First-principles data

trigonal ZrPtS2Se2 (P3m1, trigonal)
functional: rev-vdW-DF2
energy of formation: -0.96 eV per atom